Computed values

crystal, space group, theory, remark, magnetic moment [Bohr magnetons per atom], lab value
cubic La₂S₃, "Ia3̄, No. 206", r2SCAN+rVV10, -, 0.00, -
trigonal PbSi₂₃, "P3m1, No. 156", DFT (r2SCAN), -, 0.00, -
cubic MnBaO₃, -, hybrid DFT (HSE06), the magnetic order is undecided, 0.00, -
orthorhombic Be₄NaP₃, "Cmcm, No. 63", DFT (r2SCAN), -, 0.00, -
orthorhombic Al₃FeMnSi, "Amm2, No. 38", DFT (r2SCAN), the magnetic order is undecided, 0.00, -
trigonal Sn₂Cd₃TeI₆Br₂, "P3̄m1, No. 164", r2SCAN+rVV10, -, 0.00, -
NbRh4Ga3, P4/mmm, DFT (r2SCAN), -, 0.00, -
tetragonal Ni₁₀KGe₅, "P4/mmm, No. 123", DFT (r2SCAN), -, 0.00, -
tetragonal Re₄Ta₆BaAs₄, "P4/mmm, No. 123", r2SCAN+rVV10, -, 0.00, -
tetragonal CrWTa₅C₅, "I4mm, No. 107", DFT (r2SCAN), -, 0.00, -
LuPt2In, P63/mmc, DFT (r2SCAN), -, 0.00, -
hexagonal Re₃Ta₂Si, "P6₃/mmc, No. 194", DFT (r2SCAN), -, 0.00, -
rhombohedral Pa₃NaP₄, "R3̄m, No. 166", DFT (r2SCAN), -, 0.00, -
triclinic Ti₃GaTl₉O₁₂, "P1, No. 1", DFT (r2SCAN), -, 0.00, -
monoclinic SrBa₃C₆, "Cm, No. 8", r2SCAN+rVV10, -, 0.00, -
tetragonal Be(HCO₃)₂, "P4₁22, No. 91", r2SCAN+rVV10, -, 0.00, -
Fe2O3, Imm2, hybrid DFT (HSE06), -, 0.00, Fe2O3 (maghemite (γ)): saturation moment per atom = 0.476 μB (0 K)
tetragonal CoMg₂LiAs₂, "P4̄m2, No. 115", r2SCAN+rVV10, the magnetic order is undecided, 0.33, -
rhombohedral Ag₂Sr₄KSi₂Cl₂F, "R3̄m, No. 166", r2SCAN+rVV10, -, 0.00, -
rhombohedral Pd₄Sb₇P, "R3, No. 146", DFT (r2SCAN), -, 0.00, -
Ca2AgReO6, P21/c, DFT (r2SCAN), -, 0.00, -
LaPb6Bi, Fm-3m, DFT (r2SCAN), -, 0.00, -
Hf3AlC2, P-3m1, DFT-LDA, -, 0.00, -
orthorhombic Ti₂BN, "Cmcm, No. 63", DFT (r2SCAN), -, 0.00, -